Within r2SCAN+rVV10, polar orthorhombic HfO2 (space group 29) with cation-site La at 6.25% and compensating O vacancies on 1.56% of the O sublattice ((001) epitaxial film, +1% biaxial strain, alloy modeled by one Hf30La2O63 SQS, polarization reversal of 32 formula units along the lowest path found without constraints) is found to have a volume per cation site (at the transition state) of 34.36 Å³ and a theoretical band gap (at the transition state) of 4.39 eV. solid Pt(C12H27O4Si)(cod)(Me) (C12H27O4Si has SMILES CC(C)(C)O[Si]([O-])(OC(C)(C)C)OC(C)(C)C) (molecular crystal, space group P21/c, 4 formula units per primitive cell) was studied in rev-vdW-DF2 (remark: this method missed its lab check on differences between like compounds; this functional's sublimation energies depend on the pseudopotentials), where its static sublimation energy (no vibrations) equals 139.0 kJ/mol, its sublimation enthalpy at 298 K (estimated as the static energy minus 2RT) equals 134.0 kJ/mol, its energy to separate the crystal into unrelaxed molecules equals 152.4 kJ/mol and its energy change of a free molecule on relaxing from its shape in the crystal equals -13.4 kJ/mol.